{"formula": "GaP", "sg": "F-43m", "case": "Si on P's site at the P core of the 90° Shockley partial, Burgers vector 1/6⟨112⟩, line along ⟨110⟩, glide plane (111), core structure: glide set, with the double-period reconstruction, one defect per 15.4 Å of line", "xc": "r2SCAN meta-GGA", "remark": "this method missed its lab check in Si; includes the potential of a charged line, which depends on the cell", "binding energy to the dislocation (positive = attractive) at a Fermi level 0.45 eV above the VBM [eV]": 1.22, "binding energy to the dislocation (positive = attractive) at a Fermi level 1.15 eV above the VBM [eV]": 1.22}
{"formula": "outward migration of hydrogen at the Al/Ru-terminated (110) surface of RuAl", "case": "the most weakly bound atom of an adsorbed layer of 10.5 H atoms/nm² (8 per cell), with the others left on the surface, from its most stable site up to 2.15 Å deep to that on the surface", "xc": "rev-vdW-DF2", "remark": "not checked against measurements", "overall ΔE‡ (no ZPE correction) [eV]": 0.06, "ZPE-corrected barrier minus uncorrected barrier [eV]": -0.07, "prefactor of the rate constant at 300 °C [s⁻¹]": 1.3e+13}
{"formula": "monoclinic zirconia", "case": "Mg at the Zr position, charge -2, C1 symmetry", "xc": "RPBE at r2SCAN's lattice", "mean Mg–O distance (defect Mg to 2 O neighbours) [angstrom]": 2.067}
{"formula": "a free-standing (101) film of 6 cation layers cut from tetragonal (P42/nmc) ZrO2", "case": "indexed on a 3.6 × 3.6 × 5.2 Å cell, with 2 H2O taken up on each face, doped with 2 Y for Zr and 1 O vacancy per 45 Å² cell, dopants in the outermost cation layer", "xc": "r2SCAN+rVV10", "remark": "not checked against measurements; sensitive to the arrangement of H", "vacuum-level step change ΔΔE_vac (doped minus undoped, dopant side minus opposite side) [eV]": -1.20}
{"formula": "beta-silicon nitride", "sg": "P63/m, #176", "case": "Pd at the Si position, charge -2, spin 1, about Cs symmetry, nucleus: Pd with 4 N at 2.03 to 2.06 Å, part of the defect and with the most spin", "xc": "DD-PBE0 on HSE06 geometries", "Voronoi spin population of the atom [electrons]": 1.262}
{"formula": "amorphous SiO2 with 1.4 free OH per nm²", "case": "etch step (*O)3Si(OH) + HF(g) → (*O)3SiF + H2O(g) (HF replacing OH), at the Si that starts bonded to O at 1.62, O at 1.64, O at 1.64 and O at 1.66 Å, whose 1.62 Å bond breaks, 1.45 nm² cell", "xc": "transition-state theory on r2SCAN+rVV10", "remark": "this method missed its lab check on barriers; one patch of a glass that a learned potential made; one site of one small amorphous model; other bonds change too; the surface is metastable, as it has a lower form", "base-10 logarithm of the first-order rate constant in s⁻¹ for reaction of the adsorbed reactant at 25 °C": -7.4, "base-10 logarithm of the first-order rate constant in s⁻¹ for reaction of the adsorbed reactant at 250 °C": 0.9, "base-10 logarithm of the first-order rate constant in s⁻¹ for reaction of the adsorbed reactant at 600 °C": 5.3}
{"formula": "amorphous In-Ga-Zn oxide (In:Ga:Zn = 10:1:1)", "case": "O atom (of those within 4 Å) whose 1s level changes most at an O vacancy (charge 0)", "xc": "r2SCAN with half a core hole", "remark": "such values missed their lab check; a learned potential made the glass; some sites may ionize in a larger cell; some sites aren't minima in HSE06; some sites include a lasting rearrangement of the glass", "centroid of the O K-edge X-ray absorption spectrum between 528 and 548 eV, broadened by 1 eV, aligned to the experimental peak of ZnO and averaged over the 6 sites where O is coordinated by 3 In [eV]": 538.19, "centroid of the O K-edge X-ray absorption spectrum between 528 and 548 eV, broadened by 1 eV, aligned to the experimental peak of ZnO and averaged over the 8 sites where O is coordinated by 4 In [eV]": 538.09, "mean shift of the O K-edge absorption onset relative to the same atom in the defect-free structure (26 sites) [eV]": -0.49, "chemical shift of the O K absorption edge onset relative to the same atom with no defect (bottom of the range over 26 sites) [eV]": -1.14, "O K-edge absorption onset shift relative to the same atom without the defect, maximum over 26 sites [eV]": 0.32, "1σ spread in the O K-edge onset shift across 26 sites [eV]": 0.30}
{"formula": "pristine Ni(111)", "case": "ordered monolayer of the phosphonic acid C12H27O3P (R-PO(OH)2 → RPO3* + H2, R = dodecyl)", "xc": "r2SCAN+rVV10 on rev-vdW-DF2 geometries", "remark": "not checked against measurements; a small difference, which magnifies errors", "ΔE per added molecule (3.21 → 3.85 molecules/nm², ΔE < 0 favorable) [eV]": 0.2, "ΔE per added molecule (3.85 → 4.81 molecules/nm², ΔE < 0 favorable) [eV]": -4.2}